Computed values

crystal; symmetry; system; theory; remark; result
tetragonal ZrV2B2(100) slab; I4/mmm, #139; film 5.1 angstroms in thickness; DFT-PBEsol; -; work function Φ 4.07 eV
triclinic Li2SiGe3As6; P1, #1; -; DFT-HSE06; doubtful; computed Eg 0.46 eV
hexagonal CaHf3N4; P63/mmc, #194; zirconium at the hafnium position (site 1 of 2), 5.56% Zr substitution; DFT-r2SCAN; -; density of states N(E) averaged over approximately EF ± 0.4 eV 0.226 states/eV per atom
orthorhombic La4As2TeS(110) slab; Imma, #74; film 12.2 angstroms in thickness; DFT-HSE06; -; work function Φ 2.67 eV
orthorhombic AgCu9(100) slab; Cmmm, #65; film 5.5 angstroms in thickness; DFT-PBEsol; -; E_surf 1.70 J m⁻²
rhombohedral AgCrTe2(11-20) slab; R-3m, #166; film 3.9 angstroms in thickness; DFT-PBEsol; -; net magnetic moment μ 0.75 μB per atom
Y3PdZn3Si2; P-62m; (10-10) surface, 17.6 Å film; DFT-r2SCAN; -; "mean nearest-neighbour (NN) spacing 2.699 angstrom; distance between the top and bottom atomic planes of the slab 16.66 angstrom; min. internuclear distance 2.590 angstrom"
monoclinic YLuGe2O7; C2, #5; neutral interstitial hydrogen atom, 33-site supercell, all Δμ = 0 relative to the elemental phases; DFT-r2SCAN; doubtful: it includes the strain energy of another functional's geometry; defect formation enthalpy ΔHf 2.51 eV